DFT results

strontium lanthanum tin oxide (SrLa2SnO6) (P21/c) by DFT-r2SCAN (remark: doubtful) → hole effective mass (harmonic mean over directions) 1.884 m0
(100) AlGaNAs surface (Pmn21), 6.9 Å thick film by r²SCAN+D4 → surface energy per unit area 0.88 J m-2
ScHfAg4 (P4/mmm), neutral Ag-on-Sc antisite, 24-atom cell by DFT-r2SCAN → density of states within about 0.4 eV of the Fermi energy 0.473 states/eV per atom
K3CrH6 (Fm-3m), (110) surface, 11.9 Å film by DFT-HSE06 → ionisation energy 5.08 eV
titanium copper oxide (Ti4Cu2O) (Fd-3m) by MACE-MPA-0 (machine-learned potential) → formation energy -0.88 eV atom⁻¹
SrCuCrAs2 (I-4m2), (100) surface, 6.0 Å film by MACE-MPA-0 (machine-learned potential) → surface energy per unit area 0.89 J m-2
GaAl7P8 (P-42m) by DFT-HSE06 → computed largest energy gap near the Fermi level 2.296 eV, computed energy separation between the highest filled and lowest empty states 2.296 eV
AgGa4Al3 intermetallic (C2/m) by DFT-r2SCAN → density of states within about 0.2 eV of the Fermi energy 0.372 states/eV per atom
CoNi3Al3 intermetallic (Imm2), (100) surface plane, 5.3 Å thick film by DFT-r2SCAN → surface energy per unit area 2.01 J m-2
B2NP (P-4m2) by TPSS → hole effective mass (harmonic mean over directions) 0.319 m0
ordered Zr2.5Ti0.5Pd5 (I4mm) by DFT-HSE06 → computed band gap Eg 0.00 eV
ScFe5Ga7 intermetallic (Imm2) by DFT-HSE06 → density of states within about 0.4 eV of the Fermi energy 0.285 states/eV per atom, spin polarisation of the electronic states near the Fermi level -22.38 %, highest spin moment of any atom 2.980 μB
Al6AsP5 (R3) by PET-MAD-S 1.6+D3(BJ) (machine-learned potential) → formation energy -0.69 eV atom⁻¹
Sr2GeAsSb (P-1) by DFT-HSE06 → density of states within about 0.2 eV of the Fermi energy 0.088 states/eV per atom
Ag2ZnAsS4 (I-4), neutral Ag-on-As antisite, 32-atom cell, from the pure elements by DFT (LDA) (remark: doubtful: it includes the strain energy of another functional's geometry) → E_form 0.73 eV
(010) MoPAs surface (Cmc21), 5.7 Å thick film by DFT-r2SCAN → computed band gap Eg 0.00 eV
Ga4Al2PAs5 (R3), neutral Ga-on-P antisite, 48-atom cell by DFT-PBEsol (remark: doubtful: the moment doesn't fit the electron count, so bands are partly filled on this k-mesh) → total spin magnetic moment of the cell 0.553 μB, highest spin moment of any atom 0.056 μB
ScNiCu intermetallic (I4mm), substitutional Mn on the Cu site, on 1 of 9 sublattice sites by DFT-PBEsol → substitution energy 0.83 eV
potassium strontium bismuth oxide (KSr2BiO5) (Immm) by r²SCAN+D4 (remark: doubtful) → hole effective mass (harmonic mean over directions) 2.436 m0
Y4TeSe2 (R-3m), neutral Y vacancy (6-fold site), 28-atom cell by MS0 → density of states within about 0.4 eV of the Fermi energy 0.597 states/eV per atom
yttrium nickel germanide (YNiGe3) (Cmmm), (100) surface plane, 8.1 Å thick film by HISS (remark: doubtful: it includes the strain energy of another functional's geometry) → surface energy per unit area 1.29 J m-2
Ti2W intermetallic (P-3m1) by DFT-HSE06 → density of states within about 0.4 eV of the Fermi energy 1.043 states/eV per atom
ordered Sn0.25Si0.75Se2 (C2) by DFT-r2SCAN → Hill-averaged shear modulus GH 13.99 GPa, polycrystalline Young's modulus (Hill) 34.46 GPa, VRH Poisson's ratio 0.231, polycrystalline longitudinal sound velocity 3.119 km s⁻¹, transverse sound velocity vt of the polycrystalline aggregate 1.843 km s⁻¹, Debye temperature from elastic constants 200.1 K
TiAu4 intermetallic (I4/m), (101) surface plane, 10.1 Å thick film by DFT-PBEsol → computed band gap Eg 0.00 eV
Ta4Nb3C7 (R-3m), Ti substituting for Ta (site 1 of 2), 25% Ti by DFT-PBEsol → density of states within about 0.4 eV of the Fermi energy 0.331 states/eV per atom
CoAu2Zn5 (I4/mmm), (100) surface, 9.8 Å film by r²SCAN+rVV10 (remark: doubtful: it includes the strain energy of another functional's geometry) → surface energy per unit area 1.54 J m-2
trigonal NbLiO3, substitutional Cr on the Nb site, on 1 of 8 sublattice sites by DFT-r2SCAN → total spin magnetic moment of the cell 1 μB, highest spin moment of any atom 1.018 μB
keatite (SiO2) (P43212), substitutional Cr on the Si site (site 1 of 2), on 1 of 12 sublattice sites by DFT-HSE06 → substitution energy 3.92 eV
cesium palladium bromide (CsPdBr3) (C2/m), (010) surface plane, 21.4 Å thick film by PET-OMat-S (machine-learned potential) → surface energy per unit area 0.03 J m-2
orthorhombic RuB2 by WC → density of states within about 0.4 eV of the Fermi energy 0.252 states/eV per atom
Al4Ga4N5As3 (Cm) by mBEEF → density of states within about 0.4 eV of the Fermi energy 0.055 states/eV per atom
palladium zinc arsenide (Pd14ZnAs) (Amm2), substitutional Ag on the Pd site (site 1 of 7), on 1 of 28 sublattice sites by DFT-HSE06 (remark: doubtful: it includes the strain energy of another functional's geometry) → substitution energy -0.29 eV